First-principles data

r2SCAN+rVV10 run on LiBeSb [P63mc] finished: density = 4.54 g/cm³, energy above competing phases = 14 meV/atom, cohesive energy = 3.09 eV/atom
DFT-PBE run on InTaSe2 [R-3m] finished: density = 7.56 g/cm³, energy above competing phases = 78 meV/atom, cohesive energy = 4.50 eV/atom, states at Fermi level = 0.45 per eV per atom
DFT (LDA) run on LuZn [Pm-3m] finished: density = 10.34 g/cm³, states at Fermi level = 1.00 per eV per atom
r2SCAN+rVV10 run on rhombohedral AgBiSe2 finished: density = 8.08 g/cm³, energy above competing phases = -10 meV/atom, cohesive energy = 3.11 eV/atom; vs expt.: AgBiSe2 (P-3m1): density = 7.95 g/cm³ (300 K, X-ray density)
DFT-r2SCAN run on LaLu5Rh4 [P4/mmm] finished: density = 11.05 g/cm³, energy above competing phases = 37 meV/atom, cohesive energy = 5.54 eV/atom, states at Fermi level = 0.56 per eV per atom
r2SCAN+rVV10 run on GaAlBiSb [R3m] finished: density = 5.88 g/cm³, energy above competing phases = 34 meV/atom, cohesive energy = 3.11 eV/atom
DFT-r2SCAN run on NaIn2 [Imma] finished: density = 5.14 g/cm³, energy above competing phases = -10 meV/atom, cohesive energy = 2.20 eV/atom, states at Fermi level = 0.32 per eV per atom
DFT-r2SCAN run on MgAs2O6 [P-31m] finished: density = 5.00 g/cm³, energy above competing phases = -49 meV/atom, cohesive energy = 4.49 eV/atom
DFT-r2SCAN run on Ba2AgAu [Amm2] finished: density = 6.89 g/cm³, energy above competing phases = 6 meV/atom, cohesive energy = 3.12 eV/atom, states at Fermi level = 0.73 per eV per atom
DFT-r2SCAN run on NaIO2F2 [Cmcm] finished: density = 3.92 g/cm³, energy above competing phases = -68 meV/atom, cohesive energy = 3.13 eV/atom
r2SCAN+rVV10 run on BaNbS3 [P63/mmc] finished: density = 4.66 g/cm³, energy above competing phases = -3 meV/atom, cohesive energy = 5.41 eV/atom, states at Fermi level = 0.26 per eV per atom
DFT-r2SCAN run on LuCoC [P42/mmc] finished: density = 9.54 g/cm³, states at Fermi level = 0.39 per eV per atom